ordered In0.875Ga0.125Se0.5S0.5 (P1), neutral In-site vacancy (site 2 of 7), 32-atom supercell / LDA (remark: doubtful) / total magnetization of the cell 0.207 Bohr magnetons / largest atomic spin magnetic moment 0.069 Bohr magnetons
Mg2YAu (Cmcm) / HSE / calculated E_gap 0.0 eV
Sc6ZnTe2 (P-62m) / HSE / calculated E_gap 0.0 eV
V3O7 (Pmmn), neutral V vacancy (7-fold site), 40-atom cell / HSE06+D3(BJ) / calculated energy gap between occupied and unoccupied states 1.186 eV / total magnetization of the cell 1 Bohr magnetons / largest atomic spin magnetic moment 0.906 Bohr magnetons
SnCdSe2 (P4/mmm), (110) face, thickness t = 5.8 Å / GGA-PBEsol / E_surf 0.3 J/m²
MgZn3S3Te (Pm), Li substituting for Zn (site 3 of 3), 16.7% Li / r²SCAN (remark: doubtful: the k-mesh, or the interpolation on it, may be too coarse) / total magnetization of the cell 0.500 Bohr magnetons / largest atomic spin magnetic moment 0.134 Bohr magnetons
In3NPAs (Cm), S substituting for P (site 1 of 2), 1 in 6 / GAM (remark: doubtful: it includes the strain energy of another functional's geometry) / energy of substitution -0.4 eV
IrNi2Ge (P4/mmm) / GGA-PBEsol / near-Fermi-level density of states (DOS, window half-width ≈ 0.4 eV) 0.884 states/eV per atom